Computed values

Formula	Space group	Case	Theory	Remark	Result
diamond cubic Si	-	W_i defect, minimum-energy geometry along the jump path	DFT (r2SCAN)	this method missed its lab check	Ω_rel for q = +1 with E_F at the valence-band maximum 4.6 Å3; relaxation volume (charge state +1, electron reservoir at the CBM) 1.8 Å3
ZrN	Fm-3m	H_i diffusion, highest saddle point along the three-dimensional migration path, H adjacent to 2 Zr and 2 N	DFT (r2SCAN)	rough, from a coarse k-mesh	relaxation volume ΔV_rel 5.0 Å3
NiSi	Pnma	v_Si defect	DFT (r2SCAN)	-	ΔV_rel, 192-site supercell -5.1 Å3; d_min(vacancy–Ni) 2.25 Å
beta-Si3N4	P63/m	Pd on Si's site, in its lowest form at each charge	DFT (r2SCAN)	not checked against measurements	Ω_rel for q = -2 with E_F at the valence-band maximum 13.8 Å3; relaxation volume (charge state -2, electron reservoir at the CBM) 9.2 Å3
monoclinic HfO2	P21/c	Mn_Hf defect, charge-state-specific ground-state geometry	hybrid DFT (HSE06)	not checked against measurements	Ω_rel for q = -2 with E_F at the valence-band maximum 4.3 Å3; relaxation volume (charge state -2, electron reservoir at the CBM) 4.1 Å3
hexagonal close-packed Ru	-	Ta_Ru defect	RPBE	the same calculation in PBEsol missed its lab check	relaxation volume ΔV_rel 4.3 Å3; biaxial strain coefficient of the formation energy, (001) plane, tensile strain positive -95 meV/%; strain derivative of the defect formation energy under uniaxial tension along [100] -36 meV/%
AuAl2	Fm-3m	Au vacancy	DFT (r2SCAN)	-	ΔV_rel, 96-site supercell -9.7 Å3
zinc-blende SiGe	F-43m	N on Si's site, an ordered alloy, in its lowest form at each charge	DD-r2SCAN	not checked against measurements	Ω_rel for q = +1 with E_F at the valence-band maximum -20.6 Å3; relaxation volume (charge state +1, electron reservoir at the CBM) -23.3 Å3; gradient of formation energy against tensile biaxial strain, (001) plane, charge +1, p-type limit (E_F at VBM) 145 meV/%; ∂E_form/∂ε for [110] uniaxial loading with free lateral relaxation, tensile strain positive, charge +1, Fermi energy at the VBM 70 meV/%
beta-Ga2O3	-	O_i-H_i associate, charge-state-specific ground-state geometry	DD-r2SCAN	the pair may not be bound; not checked against measurements	Ω_rel for q = +2 with E_F at the valence-band maximum 11.8 Å3; relaxation volume (charge state +2, electron reservoir at the CBM) 26.2 Å3
4H-SiC	-	Ta_Si defect, charge-state-specific ground-state geometry	DD-r2SCAN	not checked against measurements	Ω_rel for q = +1 with E_F at the valence-band maximum 7.2 Å3; relaxation volume (charge state +1, electron reservoir at the CBM) 7.7 Å3; gradient of formation energy against tensile biaxial strain, (001) plane, charge +1, p-type limit (E_F at VBM) -271 meV/%; ∂E_form/∂ε for [100] uniaxial loading with free lateral relaxation, tensile strain positive, charge +1, Fermi energy at the VBM -108 meV/%
NiAl	Pm-3m	interstitial B	DFT (r2SCAN)	-	ΔV_rel, 216-site supercell 12.6 Å3; distance from the point-defect atom to the closest nickel atom 1.79 Å; net atomic charge of the B defect atom from Bader analysis -1.80 e
wurtzite AlN	P63mc	C on N's site next to a vacancy of N, in its lowest form at each charge	hybrid DFT (HSE06)	not checked against measurements	Ω_rel for q = +2 with E_F at the valence-band maximum 11.6 Å3; relaxation volume (charge state +2, electron reservoir at the CBM) 25.6 Å3; gradient of formation energy against tensile biaxial strain, (001) plane, charge +2, p-type limit (E_F at VBM) -105 meV/%; minimum ∂E_form/∂ε over orientations, uniaxial tension along [100] with lateral relaxation, charge state +2, Fermi level at E_v -42 meV/%; formation energy change per unit tensile strain under [100] uniaxial stress, highest value over orientations, q = +2, E_F at the valence band maximum -28 meV/%
bixbyite In2O3	Ia-3	Ti on In's site next to interstitial O, in its lowest form at each charge	DFT (r2SCAN)	not checked against measurements	Ω_rel for q = +2 with E_F at the valence-band maximum 3.0 Å3; relaxation volume (charge state +2, electron reservoir at the CBM) 13.8 Å3
B20 CoSi	P213	Co on Si's site	DFT (r2SCAN)	not checked against measurements	relaxation volume ΔV_rel 2.8 Å3; change in total magnetic moment due to the defect 6.2 μB; biaxial strain coefficient of the formation energy, (001) plane, tensile strain positive -54 meV/%; strain derivative of the defect formation energy under uniaxial tension along [100] -19 meV/%
Al	Fm-3m	Br_Al defect	DFT (r2SCAN)	-	ΔV_rel, 216-site supercell 13.8 Å3; distance from the point-defect atom to the closest aluminum atom 2.92 Å
alpha-Al2O3	R-3c	Ge on Al's site next to interstitial H, in its lowest form at each charge	hybrid DFT (HSE06)	not checked against measurements	defect relaxation volume for q = 0 6.4 Å3; dE_f/dε for biaxial strain in the (001) plane, tension positive, q = 0 -308 meV/%; ∂E_form/∂ε for [100] uniaxial loading with free lateral relaxation, tensile strain positive, charge 0 -108 meV/%